| Crystal | Space group | System | Method | Remark | Result |
|---|---|---|---|---|---|
| beryllium telluride BeTe | F4̄3m | fully relaxed (111)[1̄1̄2] shear deformation | HSE06 on r2SCAN geometries | on a coarse k-mesh that may miss the band edges | bandgap at the r2SCAN peak stress 1.16 eV |
| InP | F-43m | ordered alloy with Sb on 1 of 8 P sites, neutral In8P7Sb cell of symmetry F-43m, in tension along [111], other stresses relaxed | r2SCAN | on a k-mesh that may miss the band edges | calculated Eg at a tensile strain of 12.5% (highest filled to lowest empty state, 0 if the impurity supplies carriers) 0.00 eV; calculated Eg at a tensile strain of 15% (highest filled to lowest empty state, 0 if the impurity supplies carriers) 0.00 eV; calculated Eg at a tensile strain of 17.5% (highest filled to lowest empty state, 0 if the impurity supplies carriers) 0.00 eV; calculated Eg at a tensile strain of 20% (highest filled to lowest empty state, 0 if the impurity supplies carriers) 0.00 eV |
| BaTiO3 | P4mm | tetragonal perovskite structure, in tension along [111], other stresses relaxed | r2SCAN | in r2SCAN the structure is unstable, or nearly so, even before it's strained; the structure may change to another form before the highest stress; on a coarse k-mesh that may miss the band edges | bandgap at the r2SCAN peak stress 3.55 eV |
| gallium antimonide GaSb | F4̄3m | fully relaxed (001)[110] shear deformation | HSE06 on r2SCAN geometries | on a coarse k-mesh that may miss the band edges | bandgap at the r2SCAN peak stress 0.00 eV |
| aluminum nitride AlN | P6₃mc | (101̄0) cleavage through a layer of substitutional S on N sites, wurtzite (B4), planar density of S: 1.62 at./nm² (1 per 4 planar primitive cells), electrically neutral cell, cut through the 1.79 Å interlayer gap, termination: Al and N on both sides, S in the crystal, pre-cleavage | r2SCAN | on a k-mesh that may miss the band edges | calculated effective band gap counting any in-gap defect levels 0.78 eV |
| beryllium selenide BeSe | F4̄3m | decohesion between adjacent (110) planes, cleaved between atomic layers 1.83 Å apart, each surface terminated by both Be and Se | r2SCAN | on a k-mesh that may miss the band edges | calculated band-gap energy at an unrelaxed cleavage opening of 1.05 Å 2.99 eV; calculated band-gap energy at an unrelaxed cleavage opening of 1.4 Å 2.99 eV; calculated band-gap energy at an unrelaxed cleavage opening of 1.9 Å 3.02 eV; calculated band-gap energy at an unrelaxed cleavage opening of 2.6 Å 2.98 eV; calculated band-gap energy at an unrelaxed cleavage opening of 3.6 Å 2.93 eV |
| GeTe | R3m | polar rhombohedral structure, shear on the (0001) plane along [1̄21̄0], other stress components relaxed | HSE06 on r2SCAN geometries | on a coarse k-mesh that may miss the band edges | bandgap at the r2SCAN peak stress 0.91 eV |
| indium arsenide InAs | F4̄3m | uniaxial tension along [111] superimposed on a constant hydrostatic tensile stress of 2 GPa, other stress components relaxed, stress and strain relative to the hydrostatic state | HSE06 on r2SCAN geometries | on a coarse k-mesh that may miss the band edges | bandgap at the r2SCAN peak stress 0.00 eV |
| zinc telluride ZnTe | F4̄3m | decohesion between adjacent (110) planes, cleaved between atomic layers 2.16 Å apart, each surface terminated by both Zn and Te | r2SCAN | on a k-mesh that may miss the band edges | calculated band-gap energy at an unrelaxed cleavage opening of 0.15 Å 1.73 eV; calculated band-gap energy at an unrelaxed cleavage opening of 0.3 Å 1.68 eV; calculated band-gap energy at an unrelaxed cleavage opening of 0.45 Å 1.64 eV; calculated band-gap energy at an unrelaxed cleavage opening of 0.6 Å 1.59 eV; calculated band-gap energy at an unrelaxed cleavage opening of 0.8 Å 1.54 eV; calculated band-gap energy at an unrelaxed cleavage opening of 1.05 Å 1.48 eV |
| Bi2O2Se | I4/mmm | cleavage on the (101) plane, anti-ThCr2Si2-type structure, cut between atomic planes 1.10 Å apart, with Bi outermost on both sides | r2SCAN | on a k-mesh that may miss the band edges | calculated band-gap energy at an unrelaxed cleavage opening of 0.15 Å 0.80 eV; calculated band-gap energy at an unrelaxed cleavage opening of 0.3 Å 0.72 eV; calculated band-gap energy at an unrelaxed cleavage opening of 0.45 Å 0.66 eV; calculated band-gap energy at an unrelaxed cleavage opening of 0.6 Å 0.62 eV; calculated band-gap energy at an unrelaxed cleavage opening of 0.8 Å 0.58 eV; calculated band-gap energy at an unrelaxed cleavage opening of 1.05 Å 0.57 eV |
| magnesium oxide MgO | Fm3̄m | decohesion between adjacent (111) planes, fracture surfaces ending in O and Mg layers respectively, originally 1.21 Å apart | r2SCAN | may depend on the slab's thickness; on a k-mesh that may miss the band edges | calculated electronic band gap (cleaved without relaxation, surfaces far apart) 0.00 eV |